First-principles data

amorphous In-Ga-Zn oxide (In:Ga:Zn = 1:4:1), O atom (bonded to 4 Ga; 3.45 Å from the defect) at interstitial H (charge -1; as a hydroxyl; nearest metals Ga at 2.4 Å, Ga at 2.6 Å, Zn at 2.7 Å, Ga at 2.8 Å and In at 3.0 Å) by HSE06 on r2SCAN geometries (remark: such values missed their lab check; a learned potential made the glass; it may ionize in a larger cell; metals trap two of the electrons, and in HSE06 such forms are almost never as stable as charge +1) → C_Q(¹⁷O) 1.75 MHz
a-Ga-Zn-O (cation ratio Ga:Zn = 1:2), O atom (bonded to 1 Ga and 2 Zn; 3.74 Å from the defect) at an O vacancy holding two H (charge +2; as one H on metal and a hydroxyl; the missing O was bonded to 1 Ga and 3 Zn; nearest metals Ga at 1.7 Å, Zn at 2.1 Å, Zn at 2.3 Å, Zn at 2.9 Å and Ga at 3.4 Å) by HSE06 on r2SCAN geometries (remark: such values missed their lab check; a learned potential made the glass) → C_Q(¹⁷O) 4.71 MHz
a-Ga-Zn-O (cation ratio Ga:Zn = 1:1), O atom (bonded to 2 Ga and 1 Zn; 2.81 Å from the defect) at interstitial H (charge -1; as H on metal; nearest metals Zn at 1.6 Å, Zn at 1.8 Å, Ga at 3.1 Å, Ga at 3.2 Å and Zn at 3.3 Å) by HSE06 on r2SCAN geometries (remark: such values missed their lab check; a learned potential made the glass; usually not the lowest form at this charge) → C_Q(¹⁷O) 6.10 MHz
amorphous 2:3:1 indium-gallium-zinc oxide, O atom (bonded to 1 In, 2 Ga and 1 Zn; 2.55 Å from the defect) at interstitial H (charge -1; as H on metal; nearest metals In at 2.0 Å, In at 2.0 Å, Ga at 2.6 Å, Zn at 3.2 Å and In at 3.3 Å) by LAK on r2SCAN geometries (remark: such values missed their lab check; a learned potential made the glass; usually not the lowest form at this charge) → C_Q(¹⁷O) 3.27 MHz
a-In-Ga-O (cation ratio In:Ga = 1:5), O atom (bonded to 1 In and 2 Ga; 3.30 Å from the defect) at interstitial H (charge -1; as H on metal; nearest metals In at 1.7 Å, Ga at 2.3 Å, Ga at 2.7 Å, Ga at 2.9 Å and Ga at 3.0 Å) by r2SCAN (remark: such values missed their lab check; a learned potential made the glass; usually not the lowest form at this charge; includes a lasting rearrangement of the glass) → C_Q(¹⁷O) 5.70 MHz, electric field gradient asymmetry parameter 0.56
a-In-Ga-O (cation ratio In:Ga = 2:1), O atom (bonded to 3 In and 1 Ga; 2.75 Å from the defect) at an O vacancy holding one H (charge -1; as H on metal; the missing O was bonded to 1 In and 2 Ga; nearest metals In at 1.5 Å, Ga at 2.1 Å, Ga at 2.1 Å, In at 3.2 Å and Ga at 3.4 Å) by LAK on r2SCAN geometries (remark: such values missed their lab check; a learned potential made the glass; the structure isn't a minimum in HSE06; it may ionize in a larger cell; metals trap two of the electrons, and in HSE06 such forms are almost never as stable as charge +1) → C_Q(¹⁷O) 4.76 MHz
amorphous In-Zn oxide (In:Zn = 1:2), O atom (bonded to 2 In and 2 Zn; 3.34 Å from the defect) at an O vacancy (charge +2; the missing O was bonded to 2 In and 2 Zn; nearest metals Zn at 1.7 Å, In at 2.2 Å, In at 2.3 Å, Zn at 2.9 Å and Zn at 3.2 Å) by HSE06 on r2SCAN geometries (remark: such values missed their lab check; a learned potential made the glass) → C_Q(¹⁷O) -1.75 MHz